Simulation summary

formula  space group  functional  result
rubidium protactinium uranium telluride (Rb2Pa2UTe6)  C2/m, No. 12  r²SCAN+rVV10  density of states at the Fermi level 0.41 per eV per atom
C15H10F3N5O2  P-1, No. 2  r²SCAN+rVV10  electron effective mass 4.90 m0
silver gallium telluride (Ag2GaTe3)  Cc, No. 9  r²SCAN+rVV10  average Bader charge of Ag 0.13 e; average Bader charge of Ga 0.68 e; average Bader charge of Te -0.31 e
Hf2CrMn3 intermetallic  R-3m, No. 166  DFT (r2SCAN)  G 87.8 GPa; E 195 GPa; Poisson's coefficient ν 0.11; crystallographic density Dx 10.2 g/cm3; K 82.9 GPa; A^U 0.08